Crystal & System & Method & Remark & Result \\
\hline
thermal ALD of Ni on Ni(111) from Ni(dmap)2, then H2O2 & doses: 10 Pa for 2 s then 100 Pa for 10 s, with 5 s purges, dmap: 1-dimethylamino-2-propoxide & a mean-field microkinetic model on r2SCAN+rVV10//rev-vdW-DF2 (worse than guessing on published processes) & this model missed its lab check; the model has no sink for the precursor's carbon, so any that stays limits growth; self-limited growth & net growth per cycle (GPC) of Ni at 300 °C 2.6 atoms/nm²; net growth per cycle (GPC) of Ni at 400 °C 4.5 atoms/nm² \\
three-step thermal ALD of Ni₂Si on nickel-terminated δ-phase Ni₂Si(100) (lattice constants b < a < c) with Ni(PF₃)₄, SiHCl₃ and H₂ pulsed in that order & doses: 10 Pa for 2 s then 100 Pa for 10 s then 100 Pa for 10 s, with 5 s purges & a mean-field microkinetic model on rev-vdW-DF2 (worse than guessing on published processes) & this model missed its lab check; growth from the precursor alone may be false; unlimited, CVD-like growth from an endless supply of gas; not yet steady & net growth per cycle (GPC) of Ni at 400 °C 0.50 atoms/nm²; net growth per cycle (GPC) of Si at 400 °C 0.25 atoms/nm² \\